## Ru (0001), bare, full inhibitor layer of benzotriazole (bound by benzotriazole → C6H5N3*), A = 1.57 nm², θ = 1.9 molecules nm⁻²
r2SCAN+rVV10 results
mean C-Ru bond length to the surface: 2.31 Å
mean N-Ru bond length to the surface: 2.07 Å
mean qB of the largest adsorbed fragment of each molecule: -1.53 e
difference in cell dipole moment, inhibited minus uninhibited surface (positive if its positive end points outward): 1.16 e Å